tau-MnAl (P4/mmm), Lu substituting for Mn, 1 in 16 | PBEsol+DMFT | highest long-lived on-site d-electron moment in the paramagnetic (PM) phase 2.884 Bohr magnetons | max. d-shell μ_inst 3.185 Bohr magnetons
W15FeB8 (Imm2) | PBEsol+DMFT | highest long-lived on-site d-electron moment in the paramagnetic (PM) phase 0.909 Bohr magnetons | max. d-shell μ_inst 1.993 Bohr magnetons